DFT results

Compound  Space group  Case  Theory  Average DOS within approximately ±0.4 eV of the Fermi level [states/eV per atom]
ZrNb3C4  R-3m  P substituting for C (next to 3 Nb and 3 Zr), 6.25% P  r2SCAN  0.296
HfReSi  P31m  -  rSCAN  0.251
ordered Ta0.5Nb1.5VN3  P3m1  -  LDA  0.184
HfZrTiN3  P3m1  neutral vacant titanium site, periodic cell with 24 atoms  PBE  0.304